the nitrogen-on-oxygen substitutional defect in InGaZnO4 (amorphous) (½N2 and ½O2 reservoirs, electron chemical potential at the CBM, O site with Ga/Zn/In bonds of 1.84/1.96/2.19 Å in the defect-free cell) was studied in r²SCAN (remark: a learned potential made the glass; not checked against measurements, and a related check on crystals missed; one site in one model; includes a lasting rearrangement of the glass), where its formation energy in charge state +1 equals 5.42 eV and its formation energy in charge state -1 equals 4.23 eV.

the gas-phase dissociative electron attachment e⁻ + SnMeBr3 → SnMeBr2 + Br⁻ was studied in ωB97M-V//ωB97X-D3(BJ) (remark: not checked against measurements), where its Eth (thermochemical, 0 K) equals -0.10 eV.